Formula	Symmetry	System	Functional	Remark	Near-Fermi-level density of states (DOS, window half-width ≈ 0.4 eV) [states/eV per atom]
orthorhombic palladium monogermanide	-	silicon substitutional on germanium, Si doping level: 25%	MS2	-	0.279
WSiC₂	P3m1	-	vdW-DF-C09	-	0.340
SbTe₂I	Pmma	-	r2SCAN+D3(BJ)	doubtful	0.295
ZrTiS2Se2	P-3m1	-	LDA	doubtful	0.298